{"compound": "gaseous Au(N2)", "system": "name: (dinitrogen)gold", "method": "ωB97M-V//ωB97X-D3(BJ)", "Au 6s character of the excess-electron orbital in the relaxed anion [%]": 100, "root-mean-square orbital radius r_rms of the excess electron (relaxed anion) [Å]": 2.0}